compound	symmetry	theory	mean electronic relative permittivity	long-wavelength refractive index (mean over directions)	birefringence (extraordinary less ordinary index)
Li2CaMgBr6	#146	r²SCAN	3.187	1.785	0.004